Computed values

With optB88-vdW//rev-vdW-DF2, we obtain for the reaction Rh(EtCp)(chd)* → Rh(chd)* + (EtCp)* on Rh(211) precovered with 7.3 CO per nm² (1.78 nm² cell, chd: 1,3-cyclohexadiene) (remark: the same calculation in rev-vdW-DF2 missed its lab check on clean surfaces' barriers; the barrier may be far too high, as the path may not begin at the reactant's lowest pose; a lower path may have been missed) an activation barrier from the adsorbed reactant of 1.86 eV and an energy of the transition state relative to the gas-phase reactant of -0.97 eV. Calculations on the decomposition of surface-bound Ir(CH2CHCH2)3 to surface-bound Ir(CH2CHCH2)2(CH2CHCH) and H on Ir(111) with 7.4 coadsorbed O atoms per nm² (1.61 nm² of surface per periodic cell) with RPBE//rev-vdW-DF2 (remark: the barrier may be too low, as DFT didn't follow the whole path; the reactant is unbound in this method, so this means little) yield an activation barrier from the adsorbed reactant of 1.04 eV.